zinc-blende boron monophosphide, Ni interstitial; r2SCAN meta-GGA (remark: this charge state isn't settled); net atomic charge of Ni from Bader analysis, defect charge state +1: 0.29 e
boron-doped wurtzite Al₀.₆₇Sc₀.₃₃N (16.7% of cation sites), (0001) film, +1% biaxial strain, Al₂₄Sc₁₆B₈N₄₈ SQS cell, homogeneous polarization switching via the h-BN-like structure; DFT-LDA (remark: not checked against measurements); energy barrier to polarisation reversal, ΔEb: 178.7 meV per formula unit; energy of the switched state relative to the initial state, with the dopant sites unchanged: 55.0 meV per formula unit
methyl-functionalized amorphous SiO₂ (model of SiOCH) with 2.8 Si-CH₃/nm² and 1.4 OH/nm², reaction O-H* + Si(OH)(OtBu)3 → O-Si(OH)(OtBu)2* + tBuOH (Si(OH)(OtBu)3 = tris(tert-butoxy)(hydroxy)silane), surface cell area 1.45 nm², p = 10 Pa; transition-state theory on ωB97M-V//r2SCAN+rVV10 (remark: not checked against measurements; one patch of a glass that a learned potential made; the slab may have a lower form); log10 of the rate coefficient for desorption of the gaseous product in s⁻¹ at 250 °C: 13.0
ytterbium-doped wurtzite AlN (16.7% of cation sites), stress-free, Al₄₀Yb₈N₄₈ SQS supercell, one configuration; HSE06 on r2SCAN+rVV10 geometries (remark: this method missed its lab check; 4f levels left out); computed bandgap (counting any defect levels): 4.86 eV
gas-phase dissociative ionization e⁻ + ZrCpMe3 → ZrMe3⁺ + Cp + 2 e⁻; B2GP-PLYP-D3(BJ)//ωB97X-D3(BJ) (remark: not checked against measurements); thermodynamic threshold (T = 0 K): 10.92 eV
aqueous [Sb(NH3)(OH)3], seesaw, singlet; ωB97M-V/SMD//B3LYP-D4 with no outer waters; Sb–N(ammine) Wiberg bond order: 0.30; WBI_min(Sb–OH): 0.58; max Wiberg BO for Sb–hydroxo bonds: 0.66
4H-SiC(0001), with one H on each top Si atom, after adsorbing 4.1 HF per nm², removal of one surface atom as SiF4(g), lateral cell area of 0.98 nm²; HSE06//r2SCAN+rVV10 (remark: not checked against measurements; a rebuilt layer, which a real surface needn't reach; an upper bound; on the hexagonally stacked one of this polytype's two terraces); E_rem, lowest value among the sites found, any ligands sourced from the surface: 2.55 eV
the gas-phase dissociative electron attachment e⁻ + Mo(iPrCp)2 → Mo(iPrCp) + iPrCp⁻; PBE0-D3(BJ)//ωB97X-D3(BJ) (remark: not checked against measurements); thermodynamic threshold (T = 0 K): 3.77 eV
Ni(acac)2 adsorbed on Ni/Si-terminated NiSi(111) precovered with 2.6 Si per nm², 1.54 nm² cell, acac: acetylacetonate; RPBE//rev-vdW-DF2 (remark: the same calculation in rev-vdW-DF2 missed its lab check on clean surfaces; it binds differently on the clean surface); change in E_ads with respect to the pristine surface (positive = less strongly bound): 0.62 eV
polar Pca2₁ Hf₀.₅Zr₀.₅O₂ containing Er on 6.25% of cation sites together with compensating O-site vacancies on 1.56% of O sites, (111) thin film under +2% biaxial strain, one quasirandom Hf₁₅Zr₁₅Er₂O₆₃ supercell; HSE06 on r2SCAN+rVV10 geometries (remark: not checked against measurements; 4f levels left out); computed bandgap (counting any defect levels): 4.95 eV
wurtzite GaN with Sc on 50% of the cation sites, with the dopants confined to every second basal plane, stress-free, Ga24Sc24N48 cell, lowest unconstrained path found for polarization reversal in 48 formula units; HSE06 on r2SCAN+rVV10 geometries (remark: not checked against measurements); energy barrier to polarisation reversal, ΔEb: 63.4 meV per formula unit
cleavage of the Si-N bond in Si(OH)₃-N(SiH₃)₂ (Si3N4 cluster model) by aqueous HF in the presence of H₃PO₄, 3 additional explicit water molecules, 1 M preassociated etchant, associative pathway; r2SCAN-D4/SMD//B3LYP-D4 (remark: this method missed its lab check; ωB97M-V's Si-N barriers are far below those from measured etch rates); largest free energy barrier at 25 °C measured from the reactants or any preceding minimum: 51.1 kJ mol⁻¹; common logarithm of the transition-state theory (TST) rate per bond per second with 1 molar pre-associated etchant at 25 °C: 3.8
amorphous 2:3:1 indium-gallium-zinc oxide, O atom (bonded to 3 Ga and 1 Zn; 3.54 Å from the defect) at an O vacancy holding one H (charge +1; as H on metal; the missing O was bonded to 1 In and 2 Ga; nearest metals Ga at 1.7 Å, In at 2.0 Å, Ga at 2.8 Å, Ga at 2.9 Å and Ga at 3.3 Å); r2SCAN meta-GGA (remark: such values missed their lab check; a learned potential made the glass); C_Q(¹⁷O): -1.64 MHz; quadrupole asymmetry parameter η: 0.69
antiperovskite Y₃TlC, after r2SCAN structural relaxation; HSE06 + Boltzmann transport with a constant mean free path (remark: the same calculation in r2SCAN missed its lab check; its Fermi surface is small, so slight doping could change this greatly); apparent carrier concentration from the magnitude of the mean Hall coefficient at 295 K: 0.0231 ×10²² cm⁻³; Hall-effect mobility at 295 K per nm of carrier mean free path: 7.99 cm² V⁻¹ s⁻¹
amorphous InGaZnO₄ (a-InGaZnO₄), O atom (bonded to 2 In, 1 Ga and 1 Zn; 3.79 Å from the defect) at an O vacancy (charge +2; the missing O was bonded to 1 In, 1 Ga and 2 Zn; nearest metals Ga at 2.0 Å, Zn at 2.1 Å, Zn at 2.2 Å, In at 2.4 Å and Ga at 3.5 Å); r2SCAN meta-GGA (remark: such values missed their lab check; a learned potential made the glass); C_Q(¹⁷O): -2.73 MHz; quadrupole asymmetry parameter η: 0.47
elementary step SiH_ad → H_ad + Si_ad on the Rh(111) surface in the presence of 7.9 coadsorbed CO per nm², simulation cell of 1.01 nm² in the surface plane; r2SCAN+rVV10//rev-vdW-DF2 (remark: the same calculation in rev-vdW-DF2 missed its lab check on clean surfaces' barriers; the barrier may be too high, as the path starts above the reactants' lowest state; the slab's lower magnetic state isn't used); Ea from the adsorbed reactant: 0.60 eV; reverse barrier referenced to the products adsorbed separately: 0.41 eV
SiF₄/Ni(111), clean surface, coverage 1.20 × 10¹⁴ cm⁻², molecular state; vdW-DF2 (remark: the same calculation in r2SCAN+rVV10 missed its lab check); E_ads (negative for stable adsorption): -0.22 eV
rutile TiO2 with 2 Sc for Ti and 2 Ta for Ti in 8 formula units, lowest arrangement found, stress-free, space group Imma, the ideal rutile cell's axes a ≤ b; r2SCAN+rVV10 (remark: not checked against measurements); lattice parameter a: 4.664 angstrom; b-axis length: 4.664 angstrom; cell parameter along the c axis: 3.053 angstrom; unit-cell volume per formula unit (V/Z): 33.20 Å³; maximum deviation from 90° of the angles between lattice vectors: 0.8 degrees
polar Pca2₁ HfO₂ containing Sr on 3.12% of cation sites together with compensating O-site vacancies on 1.56% of O sites, (001) thin film under -3% biaxial strain, one quasirandom Hf₃₁SrO₆₃ supercell; r2SCAN+rVV10; effective coordination number (ECN) of Sr: 6.1; average bond length of Sr: 2.414 angstrom; effective coordination number (ECN) of Hf: 6.7; average bond length of Hf: 2.105 angstrom; effective coordination number (ECN) of O: 3.4; average bond length of O: 2.104 angstrom
solid In(iPr-guan)3, 2 formula units per primitive cell of the P1̄ molecular crystal; rev-vdW-DF2 (remark: this method missed its lab check on differences between like compounds); ZPE(gas) − ZPE(crystal): -4.5 kJ mol⁻¹
zincite (zinc monoxide), H interstitial, charge +1, atom: Zn with 4 O at 1.91 to 2.26 Å and 3 Zn at 2.74 Å, 2.1 Å from the defect; r2SCAN meta-GGA; Zn Bader charge q (ground state): 1.22 e; Bader charge difference Δq of Zn (defective minus pristine crystal): -0.05 e
substitutional B on the Si site at the (112)[11̄0] symmetric tilt grain boundary of C11b MoSi₂, solute concentration per unit boundary area: 1.22 nm⁻²; RPBE (remark: not checked against measurements); lowest segregation energy relative to the same kind of site in bulk MoSi₂ (negative if bound): -1.26 eV
bare WC(0001), ending in W, recoil ejection of C from the surface, 12.58 eV C recoil perpendicular to and away from the surface, site 1.35 Å below the outermost atom, 6 C–W surface bonds, cell area 0.88 nm², 0 K, one run; r2SCAN molecular dynamics; normal translational energy En of C at time 3.9 fs: 10.16 eV; normal translational energy En of C at time 8.64 fs: 5.74 eV; normal translational energy En of C at time 13.6 fs: 5.19 eV; normal translational energy En of C at time 18.96 fs: 8.10 eV; normal translational energy En of C at time 22.82 fs: 8.37 eV; normal translational energy En of C at time 27.75 fs: 6.04 eV
H/Ge(100), coverage 4.7 H nm⁻², adsorbed on the clean p(2×2) buckled-dimer reconstruction, lateral cell area of 1.28 nm²; HSE06//r2SCAN+rVV10 (remark: r2SCAN+rVV10 missed its lab check on level shifts); shift of the vacuum level from the unmodified surface, relative to the potential deep in the slab: -0.09 eV
α-aluminum(III) oxide, P-on-Al substitution, total magnetic moment 1 μB for q = +1 and 0 μB for q = 0; r2SCAN meta-GGA (remark: one charge is never the lowest (negative U); this method missed its lab check); charge-state transition level (+1/0) referenced to the VBM: 3.68 eV; donor ionization energy (+1/0): 3.47 eV
diamond cubic elemental silicon, Sn–Si defect pair (Sn_Si–Siᵢ), total magnetic moment 0 μB for q = +2 and 1 μB for q = +1; r2SCAN meta-GGA (remark: one charge is never the lowest (negative U); such barriers missed their lab check, and real ones can be far lower); ΔEb for hole capture, q = +1 (classical, from potential energy curves along the configuration coordinate): 0.02 eV
TaAs (tantalum monoarsenide) (I4₁md), free-standing (100) nanofilm (thickness 0.69 nm), number of atomic layers N = 4; r2SCAN meta-GGA; electronic density of states at the Fermi energy, N(EF): 0.186 states/(eV atom)
gas-phase reaction [ZnHCl]2 → 2 ZnHCl; ωB97M(2)//PBE0-D3(BJ) (remark: not checked against measurements); enthalpy of dissociation at 298 K: 73.7 kJ mol⁻¹
gaseous SiI2, name: diiodosilylene; B2GP-PLYP-D3(BJ)//ωB97X-D3(BJ); vertical IE: 8.81 eV; adiabatic ionization energy: 8.59 eV
Pb₂ZrTiO₆ (lead zirconate titanate 50/50) (R3m), F-on-O substitution, 9b site, nearest neighbors 1 Ti + 1 Zr, mean bond length 2.05 Å, growth limit giving the lowest formation energy, Δμ(F) = -3.87 eV and Δμ(O) = -2.49 eV vs. the elemental phases; r2SCAN with HSE06 band edges (remark: not converged with the cell's size; not checked against measurements); ΔEf(q = +1) with the Fermi energy at the VBM: -1.96 eV; formation energy (EF = Eg/2): -0.02 eV
V_O defect in amorphous Ga-Zn oxide, Ga/Zn = 2/1, Fermi energy at EC, chemical potential set by ½O₂; HISS (remark: a learned potential made the glass; not checked against measurements); σEf at the most stable site, over samples, q = +2: 0.40 eV; σEf at the most stable site, over samples, q = 0: 0.17 eV
pseudomorphic osmium on niobium (110); RPBE (remark: the same calculation in r2SCAN+rVV10 missed its lab check on wetting; a stack has a lower form in a 2×2 cell); energy per atom to add ML 1, referenced to strain-free bulk metal (negative if wetting): 0.35 eV; layer 2 addition energy per atom, relative to the equilibrium bulk metal: 0.85 eV; layer 3 addition energy per atom, relative to the equilibrium bulk metal: 0.53 eV; areal energy cost of depositing the first monolayer from the bulk metal (negative if favorable): 0.71 J m-2; monolayer binding energy per adatom, relative to atoms in vacuum, for the first ML (> 0 if bound): 7.25 eV; overlayer-to-subsurface energy difference per atom, E_sub − E_surf, for the first ML capped by one substrate layer: -0.26 eV